{"formula": "TiRh3 on GaN(0001)", "xc": "r2SCAN with HSE06 band edges", "remark": "this method failed its lab check", "electron barrier [eV]": 0.99, "hole barrier [eV]": 2.16}
{"formula": "LaPt2 on Ge(111)", "xc": "r2SCAN with HSE06 band edges", "remark": "this method failed its lab check", "electron barrier [eV]": 0.49, "hole barrier [eV]": 0.16}
{"formula": "Fm-3m Pt(100) on P212121 BaSiO3(001)", "xc": "r2SCAN+rVV10 with HSE06 band edges", "remark": "this method failed a lab check: a barrier's change between two metals on one substrate", "electron barrier [eV]": 3.31, "hole barrier [eV]": 3.15}
{"formula": "amorphous LuTaO4 on GaN", "xc": "r2SCAN with hybrid band edges", "remark": "a learned potential made the glass; this method failed a lab check: barrier for electrons", "electron barrier [eV]": 1.678}
{"formula": "Pt2Te3(0001)/Cs2Se3(110)", "xc": "r2SCAN+rVV10 with HSE06 band edges", "remark": "this method failed a lab check: a barrier's change between two metals on one substrate", "electron barrier [eV]": 1.18, "hole barrier [eV]": 0.46}
{"formula": "W(110) coating on B2O3(01−11)", "xc": "r2SCAN+rVV10 with HSE06 band edges", "electron barrier [eV]": 3.25}
{"formula": "Nb5Si3 on ZnO(0001)", "xc": "r2SCAN with HSE06 band edges", "remark": "this method failed its lab check", "electron barrier [eV]": -0.77, "hole barrier [eV]": 3.27}
{"formula": "AgMg(110) coating on MgF2(101)", "xc": "r2SCAN+rVV10 with HSE06 band edges", "electron barrier [eV]": 2.35}
{"formula": "Pm-3n V3Sn(100) on I-42d CuBS2(101)", "xc": "r2SCAN+rVV10 with HSE06 band edges", "remark": "this method failed a lab check: a barrier's change between two metals on one substrate", "electron barrier [eV]": 1.16, "hole barrier [eV]": 1.58}
{"formula": "VIr3 on ZnO(000-1)", "xc": "r2SCAN with HSE06 band edges", "remark": "this method failed its lab check", "electron barrier [eV]": 0.23, "hole barrier [eV]": 2.27}
{"formula": "FeNi(001)/Ba2ZnN2(001)", "xc": "r2SCAN+rVV10 with HSE06 band edges", "remark": "this method failed a lab check: a barrier's change between two metals on one substrate", "electron barrier [eV]": 0.94, "hole barrier [eV]": 0.25}
{"formula": "Mg5Ga2 on ZnO(0001)", "xc": "r2SCAN with HSE06 band edges", "remark": "this method failed its lab check", "electron barrier [eV]": -0.88, "hole barrier [eV]": 3.38}
{"formula": "Ni(111) coating on Sr-ended SrHfO3(101)", "xc": "r2SCAN+rVV10 with HSE06 band edges", "electron barrier [eV]": 2.73}
{"formula": "CoSi2 on BP(110)", "xc": "r2SCAN with HSE06 band edges", "remark": "this method failed a lab check: a barrier's change between two contacts on one III–V crystal; this method failed a lab check: a barrier's change between two nitrides or other such compounds on Si or Ge", "electron barrier [eV]": 1.20, "hole barrier [eV]": 0.75}
{"formula": "Al(111) coating on LaScO3(100)", "xc": "r2SCAN+rVV10 with HSE06 band edges", "electron barrier [eV]": 1.80}
{"formula": "TaIr3(111)/rhombohedral Al2O3(0001)", "xc": "r2SCAN+rVV10 with HSE06 band edges", "remark": "this method failed a lab check: a barrier's change between two metals on one substrate", "electron barrier [eV]": 4.08, "hole barrier [eV]": 4.12}
{"formula": "Rh(111) coating on baddeleyite-structured HfO2(111)", "xc": "r2SCAN+rVV10 with HSE06 band edges", "electron barrier [eV]": 2.34}
{"formula": "LaCu2(0001)/Cu2CdSiS4(010)", "xc": "r2SCAN+rVV10 with HSE06 band edges", "remark": "this method failed a lab check: a barrier's change between two metals on one substrate", "electron barrier [eV]": 0.28, "hole barrier [eV]": 2.07}
{"formula": "Pb(111) coating on ZrSiO4(100)", "xc": "r2SCAN+rVV10 with HSE06 band edges", "electron barrier [eV]": 1.70}
{"formula": "V2AlC(0001)/YF3(010)", "xc": "r2SCAN+rVV10 with HSE06 band edges", "remark": "this method failed a lab check: a barrier's change between two metals on one substrate", "electron barrier [eV]": 3.23, "hole barrier [eV]": 7.08}
{"formula": "IrO2(110)/Sr3Ti2O7(001)", "xc": "r2SCAN+rVV10 with HSE06 band edges", "remark": "this method failed a lab check: a barrier's change between two metals on one substrate", "electron barrier [eV]": 1.23, "hole barrier [eV]": 2.23}
{"formula": "TiZn2 on 4H-SiC(0001)", "xc": "r2SCAN with HSE06 band edges", "remark": "this method failed its lab check", "electron barrier [eV]": 0.95, "hole barrier [eV]": 2.19}
{"formula": "ScCu2Ga on 6H-SiC(0001)", "xc": "r2SCAN with HSE06 band edges", "remark": "this method failed its lab check", "electron barrier [eV]": 1.08, "hole barrier [eV]": 1.83}
{"formula": "CoPt on CdS(0001)", "xc": "r2SCAN with HSE06 band edges", "remark": "this method failed its lab check", "electron barrier [eV]": 0.54, "hole barrier [eV]": 1.62}